Simulation summary

Ni8Si [I4/mmm]; r2SCAN; saturation magnetisation μ_0M_s 0.48 T; P(E_F) -46 %